Relaxed structures from a DFT study of SiF4 adsorbed on fluorinated bixbyite Y2O3(111), with 3.1 bridging F per nm²

They can include metastable forms and reference structures, such as a clean host or a free molecule. Learned potentials proposed many of the starting structures, and made any amorphous part.

A slab (F16O66SiY48), relaxed in r2SCAN+rVV10 with the first 43 atoms held:
131
Lattice="14.9658 0 0 -7.4829 12.9608 0 0 0 26" pbc="T T F"
F 4.047 0.017 5.001
F 12.923 3.493 5
F 5.474 9.456 5.006
F 0.049 6.609 5.212
F -1.782 9.61 5.212
F 1.732 9.696 5.212
O 3.622 6.319 5.573
O -3.82 6.661 5.574
O 0.197 12.935 5.573
O 10.936 0.109 5.799
O 9.258 3.16 5.781
O 2.113 3.43 5.799
O 5.593 3.358 5.781
O 7.597 6.435 5.781
O 9.4 9.412 5.8
Y -1.974 5.538 6.064
Y 3.67 8.479 6.064
Y -1.698 11.896 6.064
Y 3.773 2.04 6.223
Y 7.346 2.067 6.154
Y 11.31 2.242 6.223
Y 9.499 5.325 6.154
Y 5.602 5.561 6.154
Y 7.366 8.671 6.223
Y 0 8.637 6.348
Y 1.764 5.469 6.401
Y -3.626 8.694 6.401
Y 1.86 11.75 6.401
Y 0.272 2.369 6.498
Y -5.563 11.536 6.499
Y 5.291 12.004 6.497
O 1.866 0.789 6.745
O 13.347 1.215 6.743
O 7.237 10.947 6.746
O 5.519 0.789 7.097
O 11.52 4.381 7.097
O -0.263 4.499 7.071
O 5.409 7.783 7.095
O 3.713 10.479 7.072
O -3.451 10.934 7.072
O -1.658 7.551 7.281
O 1.77 7.746 7.28
O -0.112 10.617 7.281
O 7.59 2.323 8.307
O 5.717 5.239 8.306
O 9.171 5.422 8.321
O 11.027 1.949 8.467
O 3.651 2.431 8.455
O 7.776 8.572 8.477
O 2.043 5.15 8.611
O -4.042 8.606 8.625
O 1.998 12.146 8.613
O 0.245 2.139 8.713
O -5.752 11.675 8.709
O 5.5 12.101 8.713
Y 2.117 0.935 9.089
Y 13.093 1.362 9.094
Y 7.239 10.657 9.091
Y 5.634 1.341 9.189
Y 10.985 4.213 9.204
Y 5.848 7.406 9.189
Y 0.003 4.319 9.291
Y -3.737 10.797 9.28
Y 3.733 10.794 9.286
Y 7.487 4.322 9.371
Y 9.139 1.21 9.458
Y 3.975 4.429 9.459
Y 1.883 7.285 9.505
Y 9.352 7.3 9.523
Y -2.091 7.685 9.501
Y 0.226 10.917 9.505
O -0.214 6.477 9.88
O 1.981 9.512 9.879
O -1.761 9.905 9.873
O 4.029 0.026 9.983
O 12.931 3.476 9.992
O 5.484 9.459 9.976
O 7.2 0.032 10.151
O 11.326 6.223 10.203
O 3.943 6.686 10.167
O 5.774 3.238 10.367
O 9.27 3.403 10.422
O 7.403 6.336 10.437
O 13.188 0.86 11.32
O 1.64 1.096 11.321
O 7.618 10.978 11.325
O 0.265 4.103 11.497
O -4.098 10.684 11.456
O 3.775 11.12 11.494
O 9.543 0.797 11.561
O 3.428 4.263 11.555
O 9.483 7.793 11.674
O 1.65 7.459 11.821
O -1.768 7.814 11.827
O 0.188 10.609 11.823
Y -0.167 6.218 12.128
Y 2.175 9.644 12.121
Y -2 10.027 12.122
Y -1.777 3.16 12.201
Y 5.611 9.865 12.174
Y -3.883 12.906 12.183
Y 7.481 12.958 12.251
Y 3.642 6.421 12.387
Y 0.066 12.839 12.379
Y 9.306 2.862 12.543
Y 1.941 3.082 12.543
Y 5.433 3.308 12.519
Y -3.597 6.723 12.457
Y 11.33 0.109 12.55
Y 7.578 6.63 12.605
Y 9.195 9.741 12.552
O 7.266 2.075 12.769
O -2.05 5.207 12.821
O 4.023 8.554 12.8
O -1.969 12.137 12.799
O 5.697 5.499 12.861
O 3.783 1.966 13.049
O 11.355 2.26 13.042
O 9.541 5.161 13.019
O 7.267 8.696 13.027
F -0.068 2.025 13.389
F -3.694 8.974 13.438
F 5.75 11.886 13.393
F -5.702 11.989 13.4
F 1.83 5.23 13.513
F 2.034 11.912 13.52
F 10.374 6.721 14.6
F 8.786 3.689 14.734
Si 9.523 5.222 14.675
F 8.139 6.002 15.041
F 10.512 4.771 15.835

A slab (F16O66SiY48), relaxed in r2SCAN+rVV10 with the first 43 atoms held:
131
Lattice="14.9658 0 0 -7.4829 12.9608 0 0 0 26" pbc="T T F"
F 4.047 0.017 5.001
F 12.923 3.493 5
F 5.474 9.456 5.006
F 0.049 6.609 5.212
F -1.782 9.61 5.212
F 1.732 9.696 5.212
O 3.622 6.319 5.573
O -3.82 6.661 5.574
O 0.197 12.935 5.573
O 10.936 0.109 5.799
O 9.258 3.16 5.781
O 2.113 3.43 5.799
O 5.593 3.358 5.781
O 7.597 6.435 5.781
O 9.4 9.412 5.8
Y -1.974 5.538 6.064
Y 3.67 8.479 6.064
Y -1.698 11.896 6.064
Y 3.773 2.04 6.223
Y 7.346 2.067 6.154
Y 11.31 2.242 6.223
Y 9.499 5.325 6.154
Y 5.602 5.561 6.154
Y 7.366 8.671 6.223
Y 0 8.637 6.348
Y 1.764 5.469 6.401
Y -3.626 8.694 6.401
Y 1.86 11.75 6.401
Y 0.272 2.369 6.498
Y -5.563 11.536 6.499
Y 5.291 12.004 6.497
O 1.866 0.789 6.745
O 13.347 1.215 6.743
O 7.237 10.947 6.746
O 5.519 0.789 7.097
O 11.52 4.381 7.097
O -0.263 4.499 7.071
O 5.409 7.783 7.095
O 3.713 10.479 7.072
O -3.451 10.934 7.072
O -1.658 7.551 7.281
O 1.77 7.746 7.28
O -0.112 10.617 7.281
O 7.588 2.321 8.295
O 5.716 5.238 8.3
O 9.173 5.439 8.315
O 3.655 2.428 8.449
O 11.042 1.949 8.457
O 7.761 8.583 8.473
O 2.042 5.148 8.609
O -4.049 8.616 8.632
O 2.003 12.139 8.614
O 0.247 2.142 8.711
O -5.752 11.671 8.722
O 5.505 12.096 8.721
Y 2.121 0.939 9.089
Y 13.098 1.365 9.096
Y 7.247 10.655 9.105
Y 5.645 1.336 9.179
Y 10.988 4.221 9.193
Y 5.833 7.4 9.189
Y 0.009 4.318 9.296
Y -3.729 10.798 9.288
Y 3.728 10.8 9.283
Y 9.151 1.221 9.447
Y 7.492 4.324 9.352
Y 3.978 4.42 9.448
Y 1.876 7.274 9.503
Y 9.321 7.323 9.531
Y -2.111 7.691 9.515
Y 0.232 10.93 9.515
O -0.23 6.479 9.871
O 1.984 9.505 9.882
O -1.749 9.913 9.885
O 4.037 0.021 9.968
O 12.934 3.485 9.993
O 5.485 9.464 9.99
O 7.216 0.049 10.165
O 11.281 6.234 10.216
O 3.933 6.683 10.158
O 5.793 3.219 10.358
O 9.282 3.381 10.357
O 7.389 6.335 10.41
O 13.204 0.866 11.322
O 1.642 1.111 11.303
O 7.621 10.923 11.389
O 9.575 0.832 11.534
O 0.264 4.13 11.516
O 3.424 4.246 11.524
O -4.044 10.694 11.496
O 3.775 11.113 11.515
O 9.38 7.881 11.679
O 1.638 7.44 11.832
O -1.816 7.799 11.803
O 0.222 10.625 11.841
Y -0.225 6.248 12.111
Y 2.174 9.606 12.111
Y -1.962 10.018 12.137
Y -1.756 3.162 12.201
Y 5.569 9.907 12.155
Y -3.834 12.937 12.176
Y 0.019 0 12.262
Y 3.658 6.385 12.385
Y -3.736 6.612 12.435
Y 0.122 12.892 12.396
Y 9.377 3.021 12.507
Y 1.955 3.089 12.546
Y 5.463 3.289 12.506
Y 11.322 0.149 12.555
Y 7.658 6.449 12.596
Y -5.663 9.813 12.633
O -2.09 5.205 12.818
O 9.417 5.215 12.813
O 5.698 5.44 12.787
O 4.049 8.536 12.776
O -1.917 12.164 12.789
O 7.369 2.168 12.864
O 3.802 1.976 13.052
O 11.373 2.291 13.057
O 7.188 8.696 13.306
F -5.624 12.11 13.344
F -0.056 2.023 13.39
F -3.661 8.87 13.44
F 5.742 11.897 13.383
F 1.936 5.194 13.552
F 2.032 12.026 13.558
F 9.147 7.788 14.834
F 8.487 10.001 14.828
F 7.016 6.921 14.925
Si 7.658 8.48 14.872
F 6.868 8.933 16.167
